First-principles data

compound & space group & case & method & remark & log₁₀[Φ/(atoms m⁻¹ s⁻¹)] at 100 °C & log₁₀[Φ/(atoms m⁻¹ s⁻¹)] at 400 °C & log₁₀[Φ/(atoms m⁻¹ s⁻¹)] at 800 °C \\
\hline
Ni2Al3 & P-3m1 & N migration by the interstitial mechanism, in the fastest direction, within the (001) plane, under 1 bar each of NH3 and H2, as if the solution stayed dilute and no compound formed & r2SCAN+rVV10 + harmonic transition-state theory on rescaled r2SCAN geometries and vibrations & not checked against measurements; the lowest interstitial has a host atom off its site, which may take a high barrier to reach; in the undisturbed crystal it would dissolve less, bind to vacancies more strongly and perhaps move faster; the barrier within one plane is at rougher settings; one hop wasn't confirmed by a DFT saddle, so a barrier may be higher; reaching this path from the most stable site may cost more & -2.8 & 8.7 & 14.3 \\